initially bare amorphous InGaZnO4, after adsorbing 3.4 HCl per nm², 1.16 nm² cell by r2SCAN+rVV10 (remark: a rebuilt layer, which a real surface needn't reach; from a provisional projection; one patch of a glass that a learned potential made) → mean ICOHP of the intact back bonds to Ga, In, Zn before the modification (surface O bonded to 1 H of the added atoms) -5.16 eV, mean ICOHP of the intact back bonds to Ga, In, Zn after the modification (surface O bonded to 1 H of the added atoms) -3.69 eV